Calculated properties

With PBE, we obtain for ordered PbS₀.₂Se₀.₈ (100) (space group Immm) (film thickness 8.7 Å) an electron affinity χ of 3.7 eV.

With LDA, we obtain for a 2D sheet of PtSSe (space group P2₁/m) (3-layer-thick film) an electron affinity χ of 5.0 eV.

With PBEsol+D3(BJ), we obtain for the (110) surface plane of argutite (GeO₂) (film thickness 12.5 Å) an electron affinity χ of 6.5 eV.

Calculations on a 2D sheet of GeBiSbTe₄ (space group R3m) (1-layer slab) with LDA (remark: doubtful) yield an electron affinity χ of 4.7 eV.

With PBE+D3(BJ), we obtain for the (10-10) surface of wurtzite AlP (space group P63mc) (16.7 Å film) an electron affinity χ of 3.8 eV.

Calculations on Ga₂S₃ (100) (space group Imm2) (film thickness 3.6 Å) with LDA yield an electron affinity χ of 3.8 eV.

With PBEsol, we obtain for a 2D sheet of Hf₃S₃TeSe₂ an electron affinity χ of 4.9 eV.

With r²SCAN, we obtain for stannite Cu₂CdGeSe₄ (100) (film thickness 5.7 Å) an electron affinity χ of 4.4 eV.

With PBE, we obtain for MgBe₃O₄ (112̄0) (space group P3m1) (film thickness 7.2 Å) an electron affinity χ of 2.1 eV.

With rev-vdW-DF2, we obtain for a 2D sheet of SnGeSSe (space group Pmc2₁) (3-layer-thick film) (remark: doubtful) an electron affinity χ of 4.4 eV.

With HSE06@PBE, we obtain for NaBiS₂ (112̄0) (space group R3̄m) (film thickness 4.0 Å) an electron affinity χ of 2.3 eV.

With rev-vdW-DF2, we obtain for a 2D sheet of SnGeSb₄Te₈ (space group C2/m) (2-layer-thick film) an electron affinity χ of 4.4 eV.

Calculations on ordered Sn₀.₅Ge₀.₅N (010) (space group Ima2) (film thickness 7.7 Å) with r²SCAN yield an electron affinity χ of 3.3 eV.

Calculations on a 2D sheet of SiS₂ (space group P4₂/nmc) (4-layer-thick film) with PBE+D3(BJ) yield an electron affinity χ of 4.0 eV.

When Si3N4 (amorphous) is measured, the electron affinity is 2 eV. With PBE+D3, we obtain for beta-Si₃N₄ (0001) (film thickness 4.4 Å) an electron affinity χ of 4.6 eV.

Calculations on the (110) surface plane of niningerite (MgS) (film thickness 7.3 Å) with r2SCAN+D3(BJ) yield an electron affinity χ of 3.0 eV.

Calculations on a sheet of W2MoS4Se2 (space group Cm) (1 layer) with HSE06@PBE (remark: doubtful) yield an electron affinity χ of 3.7 eV.

Measurements on TiO2 (phase not stated) find an electron affinity of 4.2 eV (approximate, solar cell photoanode). Calculations on the (001) surface plane of TiO₂(B) (film thickness 6.3 Å) with LDA yield an electron affinity χ of 4.9 eV.

With PBEsol, we obtain for ordered Hf₀.₅Zr₀.₅O₂ (100) (space group Pmmn) (film thickness 3.6 Å) an electron affinity χ of 2.5 eV.

With LDA, we obtain for the (100) surface of InGaAsSb (space group Pmm2) (6.6 Å film) an electron affinity χ of 4.7 eV.

With SCAN, we obtain for InGa₂As₃ (010) (space group Imm2) (film thickness 6.2 Å) an electron affinity χ of 4.9 eV.

Calculations on a 2D sheet of SnSeO₄ with PBE yield an electron affinity χ of 4.1 eV.

With r2SCAN+D3(BJ), we obtain for AlNbO₄ (010) (space group Pbcn) (film thickness 5.6 Å) an electron affinity χ of 3.4 eV.

With PBEsol, we obtain for rock-salt ScN (110) (film thickness 12.7 Å) an electron affinity χ of 3.2 eV.